Calculated properties

| Formula | Space group | Method | Remark | Mixing energy relative to CsGeI3 and KGeI3 in the R3m structure [meV atom⁻¹] |
|---|---|---|---|---|
| CsKGe2I6 | R3m | WC | doubtful: it includes the strain energy of another functional's geometry | 0.481 |